amorphous SiO$_2$ surface with an OH density of 4.1 nm⁻², reaction O-H* + TiI4 → O-TiI3* + HI, 1.45 nm² cell, gas at 10 Pa by transition-state theory on optB88-vdW//r2SCAN+rVV10 (remark: r2SCAN+rVV10 missed its lab check on sticking probabilities; a lower path may exist; one patch of a glass that a learned potential made; the slab has a lower form) => Arrhenius activation energy referenced to the adsorbed state at 250 °C 0.23 eV, log10[k(250 °C)/s⁻¹] for the adsorbed precursor state reacting 10.1, log10 of the rate constant of the reverse reaction in s⁻¹ at 250 °C 6.5, log10 of the fraction of impinging molecules that react at 250 °C -1.1
Ge–Ge oxidation by H$_2$O$_2$(aq) in the Ge(GeH$_3$)$_2$F-GeH$_3$ cluster model of Ge, 3 further explicit waters, etchant at 1 mol/L, multistep oxidation by ωB97M-V/SMD//B3LYP-D4 (remark: this method missed its lab check; ωB97M-V's barriers for Ge and SiGe are far above those from measured etch rates) => gas-phase electronic term ΔE‡_gas of the Gibbs energy of activation at 25 °C 50.1 kJ/mol, solvation part of ΔG$_{act}$ (continuum model, T = 25 °C) 29.9 kJ/mol, ΔZPVE term in ΔG‡ (25 °C) 0.1 kJ/mol, thermal enthalpy contribution to the Gibbs free energy of activation at 25 °C 0.8 kJ/mol, entropic contribution (−TΔS‡) to the Gibbs free energy of activation at 25 °C 52.9 kJ/mol
bare (110) face of InP, surface P atom (bonded to 3 In, and to Cl of the adsorbate; 0.4 Å below the adsorbate-free surface's top heavy atom) beside reacted Cl2 (split into Cl (on In) and Cl (on P)), coverage 0.68 per nm² by r2SCAN on r2SCAN+rVV10 geometries (remark: other products may be lower) => net Bader charge of the phosphorus atom in the ground state -0.11 e, Bader charge on P in the core-hole state, including the charge of the hole -0.32 e
oxygen vacancy near the a-Al$_2$O$_3$/a-InGa$_3$Zn$_2$O$_8$ interface, 5.0 Å into the amorphous InGa3Zn2O8 from interface 1, at a site bonded to 2 Ga + 2 Zn by HSE06 hybrid DFT (remark: one site in one model; the glass itself may hold the carrier; includes a wider rearrangement of the stack; not converged with the cell's size; a lower structure may be missing; this method missed its lab check; includes rebonding) => configuration coordinate displacement ΔQ for the +2/0 transition 15.0 amu^½ Å
amorphous InGaZnO$_4$ with a low mass density of 4.75 g cm⁻³, In atom (bonded to 5 O; 3.82 Å from the defect) at an O vacancy (charge +2; the missing O was bonded to 2 In and 1 Ga; nearest metals In at 1.9 Å, In at 2.5 Å, Ga at 2.7 Å, Ga at 3.4 Å and In at 3.8 Å) by HSE06 on r2SCAN geometries (remark: such values missed their lab check, which had only other elements; a learned potential made the glass) => ¹¹⁵In nuclear quadrupole coupling constant (C_Q) 77 MHz
O at the asymmetric 52.2° grain boundary (3 -4 0)/(2 -11 10) (Σ75) in fcc Rh, lowest arrangement found, 5.54 solute atoms per nm² by r2SCAN meta-GGA (remark: the solute changed the boundary's structure) => nearest-neighbour O–Rh spacing (minimum) 1.98 Å, average atoms-in-molecules (AIM) charge of the O solutes -0.88 e, mean Voronoi cell volume of solute O 12.1 Å^3
MgO (Fm-3m), H migration by the interstitial mechanism, path: the lowest for long-range travel, charge -1 by DFT (PBEsol) (remark: not checked against measurements) => diffusion barrier 0.84 eV, migration volume (positive if pressure raises the barrier) 3.3 Å^3, lowest slope of migration energy vs. tensile biaxial strain in the (001) plane among hop orientations -206 meV/%, maximum ∂E$_m$/∂ε$_{biax}$ over orientations, (001) plane, tensile strain positive 37 meV/%, smallest signed change in migration barrier per unit tensile strain over all orientations, uniaxial stress along [110] -143 meV/%, upper limit over orientations of the slope of hopping barrier versus tensile strain, uniaxial loading along [110] 17 meV/%
polar orthorhombic (Pca21) ZrO2 with Ti on 18.8% of the cation sites, stress-free, one quasi-random Zr26Ti6O64 cell by r2SCAN meta-GGA (remark: not checked against measurements) => a 5.314 Å, b lattice parameter 5.010 Å, c-axis lattice constant 5.062 Å
unsupported (011) nanosheet comprising 8 cationic layers of m-Hf$_{0.5}$Zr$_{0.5}$O$_2$ (P21/c), Hf and Zr in alternate planes, at +3% biaxial strain, bare by one-shot HSE06 on r2SCAN+rVV10 orbitals and geometries (remark: this method missed its lab check; the k-mesh can miss a band edge) => IE from the bulk valence band edge (higher-E$_{vac}$ face) 6.98 eV, ionisation energy I from bulk E$_v$ at the face with lower E$_{vac}$ 6.90 eV
amorphous In-Ga-Zn oxide (In:Ga:Zn = 2:1:2), O atom (bonded to 2 In, 1 Ga and 1 Zn; 3.11 Å from the defect) at an O vacancy (charge 0; the missing O was bonded to 3 In and 1 Ga; nearest metals Ga at 1.6 Å, In at 1.9 Å, In at 2.4 Å, In at 2.4 Å and Ga at 3.5 Å) by LAK on r2SCAN geometries (remark: such values missed their lab check; a learned potential made the glass) => ¹⁷O QCC (C_Q) -3.17 MHz
Si2CN4 (Aea2), Gd on Si's site by r2SCAN meta-GGA (remark: this charge state isn't settled) => minimum Gd–N interatomic distance in charge state +3 2.19 Å, magnitude of the Gd displacement from its lattice site for defect charge +3 2.24 Å, minimum Gd–N interatomic distance in charge state 0 2.18 Å, magnitude of the Gd displacement from its lattice site for defect charge 0 0.70 Å, minimum Gd–N interatomic distance in charge state -1 2.22 Å, magnitude of the Gd displacement from its lattice site for defect charge -1 0.77 Å
monoclinic (P21/c) ZrO$_2$ where Gd occupies 3.12% of the cation sites and F occupies 1.56% of the anion sites, stress-free, one quasi-random Zr31GdO63F cell by r2SCAN meta-GGA (remark: not checked against measurements; 4f levels left out) => calculated energy band gap (counting any defect levels) 4.2 eV